PET-OMAD-S (machine-learned potential) predicts that palladium nickel germanide (PdNiGe) [P4/nmm] (+1.5% biaxial strain in the (110) plane) has a strain energy per atom of 5.507 meV per atom and a direction-averaged in-plane stress σip (positive for tension) of 4.341 GPa.

SevenNet-l3i5 (machine-learned potential) gives NiCu2Al [P4/mmm] an E_form of -0.3 eV atom⁻¹.

HSE06 gives ZrTa2Rh9 [P-3m1] a cell volume per atom of 14 Å3/atom.

r2SCAN gives strontium titanium gallium nitride (Sr2TiGaN) [P4/mmm] a N(E) within ~0.2 eV of EF of 0.316 states/eV per atom, a spin polarization P close to the Fermi level of 32.43 %, a maximum spin magnetic moment on a single atom of 0.765 Bohr magnetons, a polarization-averaged intraband plasma energy of 2.797 eV, a Drude ħω_p (ab-plane component) of 1.986 eV and an intraband plasma energy for polarisation parallel to the c axis of 3.946 eV.

vdW-DF-cx predicts that intermetallic Cu5NiSn2 [I4/mmm] (remark: doubtful: it includes the strain energy of another functional's geometry) has an E_form of 0.0 eV atom⁻¹.

r2SCAN gives SrPbSO6 [P312] (remark: without LO-TO splitting) a highest optical phonon frequency at Γ of 713 1/cm.

PBEsol gives Ca4GeAs [P4/mmm] (on the lattice of Ca4SnAs) a ρab (phonon-limited, 300 K) of 41.47 micro-ohm cm, a ρph(300 K) along c of 36.29 micro-ohm cm, a λ of 0.205 and an electronic MFP λe (T = 300 K) of 8.121 nm.

HSE06 gives scandium gold oxide (ScAuO2) [R-3m] (+3% biaxial strain in the (0001) plane) a theoretical lowest direct band-gap energy E_dir of 3.122 eV.

r2SCAN gives intermetallic MoPd2 [I4/mmm] (on the lattice of TaPd2) an average nearest-neighbor distance ⟨dNN⟩ of 2.753 Å and an average nearest-neighbor distance at the 10-coordinate Mo site of 2.765 Å.

MACE-MPA-0 (machine-learned potential) predicts that lanthanum rhodium phosphide (LaRhP) [I41md] (-1.6% uniaxial strain along [110]) has a cell volume per atom of 20 Å3/atom.

r2SCAN predicts that HgMg5S3Se3 [P3m1] (remark: without LO-TO splitting) has a highest optical phonon frequency at Γ of 387 1/cm.

r²SCAN+rVV10 gives titanium telluride (Ti2Te3) [R-3m] a magnetic moment per atom of 0.4 μB per atom.